Computed values

When MnCoZn2 in I4/mmm is calculated with r2SCAN (remark: elastically unstable), the calculated density is 7.96 g/cm^3.
We ran r2SCAN on hexagonal Ba₂Ir₁₂Si₇ in P6̄ and found that its ε′(633 nm) is 2.9 and its ε2 at 633 nm is 23.
We ran r2SCAN on tetragonal YIrPtSi₂ in P4/nmm and found that its ε′(633 nm) is 4.7 and its ε2 at 633 nm is 14.
When NbW2 in P-3m1 is calculated with r2SCAN, the electronic density of states N(EF) with SO coupling is 0.41 per eV per atom and the cohesive energy Ec including the spin-orbit interaction is 7.23 eV per atom.
We ran r2SCAN on tetragonal BaRh₂GeP in I4mm and found that its 5d-projected local density of states at the Fermi level per eV per barium atom is 0.48, its 4d-projected local density of states at the Fermi level per eV per rhodium atom is 0.34, its 4s-projected local density of states at the Fermi level per eV per germanium atom is 0.028, its 4p-projected local density of states at the Fermi level per eV per germanium atom is 0.30 and its 3p-projected local density of states at the Fermi level per eV per phosphorus atom is 0.25.
When orthorhombic Tb₃Ag₃Ga₈ in Immm is calculated with r2SCAN, the E_f is -0.52 eV per atom.
When orthorhombic AgNiF₃ in Cmcm is calculated with r2SCAN+U shifted to the HSE06 gap, the na(589 nm) is 1.72, the RI at 589 nm (along b) is 1.69 and the index of refraction along c at a wavelength of 589 nm is 1.68.
When orthorhombic CuNiTe₃ in Cmc2₁ is calculated with HSE06, the size of the largest magnetic moment inside any nickel atomic sphere is 1.08 μ_B.
When monoclinic Tl₃AlCr₂Se₆ in C2/m is calculated with r2SCAN, the magnitude of the Cr quadrupole coupling constant is 2.63 MHz and the frequency of the uppermost Cr NQR line is 1.32 MHz.
When tetragonal BaCu₂As₂ in I4/mmm is calculated with r2SCAN, the bandwidth of hyperbolic dispersion is 0.29 eV and the mean imaginary dielectric constant ε₂ due to interband transitions at wavelengths of 800 to 2500 nm is 21.
We ran r2SCAN on orthorhombic Ru₂Ir in Cmcm and found that its imaginary dielectric function ε2 (interband only) at 0.5 eV is 73, its imaginary dielectric function ε2 (interband only) at 0.75 eV is 51, its imaginary dielectric function ε2 (interband only) at 1 eV is 41, its imaginary dielectric function ε2 (interband only) at 1.25 eV is 36, its imaginary dielectric function ε2 (interband only) at 1.5 eV is 40 and its imaginary dielectric function ε2 (interband only) at 2 eV is 46.
When Sc4PdAg in F-43m is calculated with r2SCAN, the 3d-projected electron count per Sc site in the occupied bands is 1.8, the Sc 3d-band center vs. EF (occupied states) is -1.32 eV, the 4d-projected electron count per Pd site in the occupied bands is 9.2, the Pd 4d-band center vs. EF (occupied states) is -3.87 eV, the 4d-projected electron count per Ag site in the occupied bands is 9.7 and the Ag 4d-band center vs. EF (occupied states) is -5.39 eV.
When Y2Rh3PdIn2 in P3m1 is calculated with r2SCAN, the elastic modulus c11 is 189 GPa, the elastic modulus c12 is 98.5 GPa, the elastic modulus c13 is 91.2 GPa, the elastic modulus c33 is 152 GPa, the elastic modulus c44 is 35.3 GPa and the elastic modulus c14 is 1.4 GPa.
We ran r2SCAN on triclinic AgH₂As₃O₉ in P1̄ and found that its 4d-projected electron count per Ag site in the occupied bands is 9.9, its Ag 4d-band center vs. VBM (occupied states) is -1.01 eV, its 1s-projected electron count per H site in the occupied bands is 0.3, its H 1s-band center vs. VBM (occupied states) is -8.33 eV, its 4s-projected electron count per As site in the occupied bands is 0.6 and its As 4s-band center vs. VBM (occupied states) is -11.11 eV.
When tetragonal BaSnSb in P4/nmm is calculated with r2SCAN+rVV10, the D(EF) is 0.43 per eV per atom.
We ran r2SCAN on TaNb2Rh in Ama2 and found that its ⟨q_Bader⟩(Ta) is 0.55 e, its ⟨q_Bader⟩(Nb) is 0.63 e and its ⟨q_Bader⟩(Rh) is -1.82 e.